{"formula": "hafnium indium germanide (Hf₂InGe)", "sg": "P4/mmm, tetragonal", "xc": "DFT (LDA)", "density of states within about 0.2 eV of the Fermi energy [states/eV per atom]": 0.396, "average Fermi velocity [10⁵ m/s]": 5.552}